Simulation summary

formula; space group; theory; result
barium silver silicide BaAg2Si2; P4/nmm; r2SCAN; "mean Bader charge (Ba) 1.27 e; mean Bader charge (Ag) -0.43 e; mean Bader charge (Si) -0.20 e"
La2Ni3Ga6; P-62m; r2SCAN; "mean Bader charge (La) 1.50 e; mean Bader charge (Ni) -0.72 e; mean Bader charge (Ga) -0.14 e"
EuNiIn4 intermetallic; Cmcm; r2SCAN; "mean Bader charge (Eu) 1.24 e; mean Bader charge (Ni) -0.65 e; mean Bader charge (In) -0.15 e"
plutonium monosulfide (PuS); R-3m; r2SCAN; "mean Bader charge (Pu) 1.47 e; mean Bader charge (S) -1.47 e"
ScSe; P63/mmc; r2SCAN; "mean Bader charge (Sc) 1.52 e; mean Bader charge (Se) -1.52 e"
Pd5Zn2P; Pbam; r2SCAN; "mean Bader charge (Pd) -0.21 e; mean Bader charge (Zn) 0.52 e; mean Bader charge (P) 0.03 e"
francium titanium telluride Fr3TiTe3; C2/m; r2SCAN+rVV10; "mean Bader charge (Fr) 0.76 e; mean Bader charge (Ti) 1.36 e; mean Bader charge (Te) -1.21 e"
Rb2SiTe3; C2/m; r2SCAN+rVV10; "mean Bader charge (Rb) 0.80 e; mean Bader charge (Si) 0.97 e; mean Bader charge (Te) -0.86 e"
Ti3Mn3GeSi2; P-62m; r2SCAN; "mean Bader charge (Ti) 1.30 e; mean Bader charge (Mn) 0.13 e; mean Bader charge (Ge) -1.27 e; mean Bader charge (Si) -1.52 e"
La4CoCd intermetallic; F-43m; r2SCAN; "mean Bader charge (La) 0.72 e; mean Bader charge (Co) -1.65 e; mean Bader charge (Cd) -1.11 e"
CeCoGa5; P4/mmm; r2SCAN; "mean Bader charge (Ce) 1.21 e; mean Bader charge (Co) -0.54 e; mean Bader charge (Ga) -0.13 e"
La15Mg4In intermetallic; P4/mmm; r2SCAN; "mean Bader charge (La) 0.26 e; mean Bader charge (Mg) -0.57 e; mean Bader charge (In) -1.67 e"
scandium indium iodide ScIn2I5; Cm; r2SCAN+rVV10; "mean Bader charge (Sc) 1.77 e; mean Bader charge (In) 0.65 e; mean Bader charge (I) -0.61 e"
AgSnAsSe3; P21/m; r2SCAN+rVV10; "mean Bader charge (Ag) 0.26 e; mean Bader charge (Sn) 0.92 e; mean Bader charge (As) 0.58 e; mean Bader charge (Se) -0.59 e"
Sc3Mg2Zn2 intermetallic; C2/m; r2SCAN; "mean Bader charge (Sc) 1.10 e; mean Bader charge (Mg) 0.62 e; mean Bader charge (Zn) -2.27 e"
NaAg2Cd4; I4/mmm; r2SCAN; "mean Bader charge (Na) 0.81 e; mean Bader charge (Ag) -0.27 e; mean Bader charge (Cd) -0.07 e"
zircon-type dysprosium arsenate; -; r2SCAN; "mean Bader charge (Dy) 2.31 e; mean Bader charge (As) 2.85 e; mean Bader charge (O) -1.29 e"
VCrGeC; P-3m1; r2SCAN; "mean Bader charge (V) 1.28 e; mean Bader charge (Cr) 1.11 e; mean Bader charge (Ge) -0.70 e; mean Bader charge (C) -1.69 e"
cesium potassium mercury fluoride Cs4KHg3F12; Im-3m; r2SCAN; "mean Bader charge (Cs) 0.93 e; mean Bader charge (K) 0.89 e; mean Bader charge (Hg) 1.39 e; mean Bader charge (F) -0.73 e"
SrAg5 intermetallic; P6/mmm; r2SCAN; "mean Bader charge (Sr) 1.44 e; mean Bader charge (Ag) -0.29 e"
indium zirconium niobium sulfide In2ZrNb2S6; R32; r2SCAN+rVV10; "mean Bader charge (In) 0.67 e; mean Bader charge (Zr) 1.88 e; mean Bader charge (Nb) 1.61 e; mean Bader charge (S) -1.07 e"
CrPoBr; P3m1; r2SCAN+rVV10; "mean Bader charge (Cr) 1.05 e; mean Bader charge (Po) -0.40 e; mean Bader charge (Br) -0.65 e"
CoRuRh2 intermetallic; Pmmm; r2SCAN; "mean Bader charge (Co) 0.37 e; mean Bader charge (Ru) 0.11 e; mean Bader charge (Rh) -0.24 e"
Sr2Fe2P2N; C2/m; r2SCAN; "mean Bader charge (Sr) 1.44 e; mean Bader charge (Fe) 0.74 e; mean Bader charge (P) -1.39 e; mean Bader charge (N) -1.57 e"
francium phosphide FrP15; P-1; r2SCAN+rVV10; "mean Bader charge (Fr) 0.81 e; mean Bader charge (P) -0.05 e"
ZrTa2Nb intermetallic; P4/mmm; r2SCAN; "mean Bader charge (Zr) 0.91 e; mean Bader charge (Ta) -0.47 e; mean Bader charge (Nb) 0.03 e"
Pm6CrSi2S14; P1; r2SCAN; "mean Bader charge (Pm) 1.98 e; mean Bader charge (Cr) 1.20 e; mean Bader charge (Si) 2.72 e; mean Bader charge (S) -1.32 e"
Ag3TcBr2F6; C2/m; r2SCAN; "mean Bader charge (Ag) 0.71 e; mean Bader charge (Tc) 2.53 e; mean Bader charge (Br) -0.36 e; mean Bader charge (F) -0.66 e"
strontium bismuth oxide Sr4Bi2O; I4mm; r2SCAN+rVV10; "mean Bader charge (Sr) 1.40 e; mean Bader charge (Bi) -2.02 e; mean Bader charge (O) -1.55 e"
Cr3Pd12Au intermetallic; P4/mmm; r2SCAN; "mean Bader charge (Cr) 1.04 e; mean Bader charge (Pd) -0.24 e; mean Bader charge (Au) -0.18 e"
Ga2TeSe2; I41md; r2SCAN+rVV10; "mean Bader charge (Ga) 0.94 e; mean Bader charge (Te) -0.46 e; mean Bader charge (Se) -0.71 e"
barium copper phosphide Ba2Cu3P4; Ibam; r2SCAN; "mean Bader charge (Ba) 1.31 e; mean Bader charge (Cu) 0.21 e; mean Bader charge (P) -0.82 e"